According to PBEsol on r2SCAN geometries, Li diffusion by exchange with a vacancy in TiB2 in P6/mmm (Ti-site substitutional–vacancy pair, vacancy also on the Ti site) (remark: the same calculation in r2SCAN missed its lab check; may not be converged with the cell's size) has an E_a for diffusion at constant c_v of 5.52 eV.
At the optB86b-vdW on r2SCAN geometries level, Sb diffusion by exchange with a vacancy in Ru2Al3 in I4/mmm (Al-site substitutional–vacancy pair, vacancy also on the Al site) (remark: the same calculation in r2SCAN missed its lab check; an upper bound) shows an E_a for diffusion at constant c_v of 0.90 eV.
At the optB86b-vdW on r2SCAN geometries level, W migration by the vacancy mechanism in Ti2AlC in P63/mmc (starting from W on Al's site and a vacancy of Al, whose lowest pair has W moved to Ti's site) (remark: the same calculation in r2SCAN missed its lab check) shows an E_a for diffusion at constant c_v of 0.71 eV.
At the r2SCAN meta-GGA level, K diffusion by exchange with a vacancy in CuAl2 in I4/mcm (Al-site substitutional–vacancy pair, vacancy also on the Al site) (remark: this method missed its lab check) shows an E_a for diffusion at constant c_v of 0.50 eV.
According to optB86b-vdW on r2SCAN geometries, In migration by the vacancy mechanism in OsAl in Pm-3m (on Al's site, paired with a vacancy of Al) (remark: the same calculation in r2SCAN missed its lab check; an upper bound) has an E_a for diffusion at constant c_v of 3.33 eV.
According to optB86b-vdW on r2SCAN geometries, Y diffusion by exchange with a vacancy in ZrB2 in P6/mmm (Zr-site substitutional–vacancy pair, vacancy also on the Zr site) (remark: the same calculation in r2SCAN missed its lab check; may not be converged with the cell's size) has an E_a for diffusion at constant c_v of 6.08 eV.
According to optB86b-vdW on r2SCAN geometries, Ga diffusion by exchange with a vacancy in RuAl in Pm-3m (Al-site substitutional–vacancy pair, vacancy also on the Al site) (remark: the same calculation in r2SCAN missed its lab check; a structure wasn't relaxed in its final electronic state; an upper bound; the vacancy wasn't relaxed in its final electronic state) has an E_a for diffusion at constant c_v of 2.90 eV.
According to optB86b-vdW on r2SCAN geometries, Na migration by the vacancy mechanism in Ni3Si in Pm-3m (on Ni's site, paired with a vacancy of Ni) (remark: the same calculation in r2SCAN missed its lab check; an upper bound) has an E_a for diffusion at constant c_v of 0.72 eV.
At the PBEsol on r2SCAN geometries level, Os diffusion by exchange with a vacancy in RuSi in Pm-3m (from substitutional Os on the Si sublattice plus an Si vacancy, the most stable pair having Os on an Ru site) (remark: the same calculation in r2SCAN missed its lab check; may not be converged with the cell's size) shows an E_a for diffusion at constant c_v of 1.35 eV.
According to PBEsol on r2SCAN geometries, Fe diffusion by exchange with a vacancy in PtAl2 in Fm-3m (Al-site substitutional–vacancy pair, vacancy also on the Al site) (remark: the same calculation in r2SCAN missed its lab check) has an E_a for diffusion at constant c_v of 0.94 eV.
According to optB86b-vdW on r2SCAN geometries, Mg diffusion by exchange with a vacancy in W2C in P-31m (W-site substitutional–vacancy pair, vacancy also on the W site) (remark: the same calculation in r2SCAN missed its lab check) has an E_a for diffusion at constant c_v of 3.03 eV.
According to RPBE on r2SCAN geometries, Ca diffusion by exchange with a vacancy in TaN in P-62m (Ta-site substitutional–vacancy pair, vacancy also on the Ta site) (remark: the same calculation in r2SCAN missed its lab check; may not be converged with the cell's size) has an E_a for diffusion at constant c_v of 3.95 eV.
According to r2SCAN meta-GGA, Ca diffusion by exchange with a vacancy in Ta2C in P-3m1 (Ta-site substitutional–vacancy pair, vacancy also on the Ta site) (remark: this method missed its lab check) has an E_a for diffusion at constant c_v of 2.94 eV.
According to PBEsol on r2SCAN geometries, Os migration by the vacancy mechanism in ScAl in Pm-3m (starting from Os on Sc's site and a vacancy of Sc, whose lowest pair has Os moved to Al's site) (remark: the same calculation in r2SCAN missed its lab check) has an E_a for diffusion at constant c_v of 1.16 eV.
According to RPBE on r2SCAN geometries, Ag diffusion by exchange with a vacancy in Ni2Si in Pnma (Ni sublattice, paired with V_Ni, lattice parameters b < a < c) (remark: the same calculation in r2SCAN missed its lab check) has an E_a for diffusion at constant c_v of 0.90 eV.
According to PBEsol on r2SCAN geometries, Fe diffusion by exchange with a vacancy in ZrN in Fm-3m (Zr-site substitutional–vacancy pair, vacancy also on the Zr site) (remark: the same calculation in r2SCAN missed its lab check) has an E_a for diffusion at constant c_v of 2.90 eV.
According to r2SCAN meta-GGA, In migration by the vacancy mechanism in ZrSi2 in Cmcm (on Si's site, paired with a vacancy of Si, axes c < a < b) (remark: this method missed its lab check) has an E_a for diffusion at constant c_v of 1.22 eV.
According to r2SCAN meta-GGA, Mo diffusion by exchange with a vacancy in ZrC in Fm-3m (Zr-site substitutional–vacancy pair, vacancy also on the Zr site) (remark: this method missed its lab check; a lower path may be missing) has an E_a for diffusion at constant c_v of 4.82 eV.
At the optB86b-vdW on r2SCAN geometries level, Pt migration by the vacancy mechanism in Ni2Al3 in P-3m1 (on Al's site, paired with a vacancy of Al) (remark: the same calculation in r2SCAN missed its lab check; an upper bound) shows an E_a for diffusion at constant c_v of 0.89 eV.
According to optB86b-vdW on r2SCAN geometries, Ir diffusion by exchange with a vacancy in MoN in Pnma (Mo-site substitution plus Mo vacancy, b < c < a cell convention) (remark: the same calculation in r2SCAN missed its lab check; the perfect host can distort, which makes this less sure) has an E_a for diffusion at constant c_v of 2.48 eV.
According to RPBE on r2SCAN geometries, Zn diffusion by exchange with a vacancy in NbN in P-6m2 (Nb-site substitutional–vacancy pair, vacancy also on the Nb site) (remark: the same calculation in r2SCAN missed its lab check) has an E_a for diffusion at constant c_v of 1.73 eV.
At the r2SCAN meta-GGA level, Re diffusion by exchange with a vacancy in RhAl in Pm-3m (Al-site substitutional–vacancy pair, vacancy also on the Al site) (remark: this method missed its lab check) shows an E_a for diffusion at constant c_v of 3.41 eV.